First-principles data

trigonal intermetallic HgGa2(11-20) slab (P-3m1) by r²SCAN+rVV10 -> work function 4.3 eV
tetragonal intermetallic ScMgAl2(101) slab (I4/mmm) by r²SCAN+rVV10 -> work function 3.7 eV
orthorhombic calcium thulium magnesium sulfide CaTm5MgS8(130) slab (Cmc2_1) by r²SCAN -> work function 2.4 eV
cubic cobalt beryllium silicide Co2BeSi(210) slab (Fm-3m) by r²SCAN -> work function 4.6 eV
hexagonal intermetallic MgCu2Sn(10-12) slab (P6_3/mmc) by r²SCAN -> work function 3.9 eV
trigonal BiGe2O6(2-1-12) slab (P-31m) by r²SCAN+rVV10 -> work function 7.1 eV
orthorhombic iron diantimonide(110) slab (Pnnm) by r²SCAN -> work function 4.6 eV
tetragonal intermetallic Zr6RuOs2(101) slab (I4/mcm) by r²SCAN -> work function 3.5 eV
RhSn (Pnma), (101) surface by r²SCAN -> work function 4.5 eV
hexagonal intermetallic CaLaGa4(10-12) slab (P6/mmm) by r²SCAN+rVV10 -> work function 3.9 eV
orthorhombic tantalum copper silicide TaCuSi(101) slab (Pnma) by r²SCAN -> work function 4.9 eV
C40 TiSi2 (P6222), (10-10) surface by r²SCAN -> work function 3.8 eV [measured: TiSi2 (Fddd): work function = 4 eV]
tetragonal intermetallic Hf2Ni(312) slab (I4/mcm), ISPIN = 1 by r²SCAN -> work function 3.9 eV
trigonal lithium titanium telluride LiTi2Te4(0001) slab (P-3m1) by r²SCAN+rVV10 -> work function 5.0 eV
hexagonal intermetallic TiAl5(11-20) slab (P6_322) by r²SCAN -> work function 4.1 eV
V2CH (P-3m1), (01-11) surface by r²SCAN -> work function 4.2 eV
tetragonal barium strontium bismuth fluoride BaSr2BiF4(201) slab (P4/mmm) by r²SCAN -> work function 2.1 eV
Ba3MgTe2S3 (P63/mcm), (21-30) surface by r²SCAN+rVV10 -> work function 2.9 eV
orthorhombic cesium chromium telluride Cs2CrTe2(010) slab (Ibam) by r²SCAN -> work function 2.3 eV
orthorhombic Zr3GeO(130) slab (Cmcm) by r²SCAN -> work function 3.6 eV
FeRu3Si4 (R-3m), (01-18) surface, no spin by r²SCAN -> work function 4.9 eV
tetragonal calcium rhodium silicide CaRh2Si2(103) slab (I4/mmm) by GGA-PBEsol -> work function 4.0 eV
orthorhombic intermetallic ScPtBe(001) slab (Cmcm) by r²SCAN -> work function 4.0 eV
tetragonal TlCu4TeSe2(102) slab (P4/mmm) by r²SCAN -> work function 4.8 eV